DFT results

[r2SCAN+rVV10] H/Si(111) (1 ML, one H on each top Si), Xe atom (no bond to the surface) of reacted XeF2 (split into Xe (with no bond to the surface), F (on Si) and HF (with H from the slab, with no bond to the surface)), 0.87 nm⁻² coverage (remark: other products may be lower): z coordinate relative to the highest non-hydrogen atom of the slab without adsorbate = 4.2 Å